HSE06 on r2SCAN geometries run on a-Ga-Zn-O (cation ratio Ga:Zn = 2:1), Ga atom (bonded to 5 O; 3.54 Å from the defect) at an O vacancy (charge +2; the missing O was bonded to 1 Ga and 2 Zn; nearest metals Ga at 1.9 Å, Zn at 2.9 Å, Ga at 2.9 Å, Zn at 3.0 Å and Zn at 3.1 Å) (remark: such values missed their lab check; a learned potential made the glass) finished: quadrupole interaction constant C_Q of the ⁷¹Ga nucleus = 11.7 MHz
r2SCAN+rVV10//rev-vdW-DF2 run on CH₃CH(CH₃)OH* → CH₃CH(CH₂)OH* + H* on Rh(111) precovered with 3.0 PF₃/nm², supercell area of 1.01 nm² (remark: the same calculation in rev-vdW-DF2 missed its lab check on clean surfaces' barriers; the slab's lower magnetic state isn't used) finished: energy barrier for the surface reaction from the adsorbed initial state = 0.74 eV, transition-state destabilisation relative to the clean surface, both energies referenced to the gas (positive = less stable) = -0.05 eV
HSE06-D3(BJ)//r2SCAN+rVV10 with a ωB97M-V cluster correction run on H/Ge(001)-(2×1), H-covered everywhere but the reaction site, reaction Si2H6(g) → Si2H5* + H* (dissociative adsorption) at the two atoms of one dimer (bare Ge and bare Ge), 2.56 nm² supercell (remark: r2SCAN+rVV10 missed its lab check on barriers) finished: activation barrier relative to the adsorbed state = 0.72 eV, transition-state energy relative to the separated reactants = 0.11 eV, barrier for the reverse reaction = 2.01 eV, ΔE‡_overall, largest rise from any state to a subsequent one = 0.72 eV
rev-vdW-DF2 run on *SiN(C(CH₃)(NCH₃))(CH₃) dissociation to *Me-amd + *Si on Ni(111), Me-amd: N,N'-dimethylacetamidinate finished: TS N···Si distance (bond cleavage) = 2.38 angstrom, absolute value of the transition-state imaginary frequency, frozen slab = 132 1/cm, Bader charge on the adsorbate in the transition state (net) = 0.21 e, zero-point energy contribution to the forward activation barrier = -0.04 eV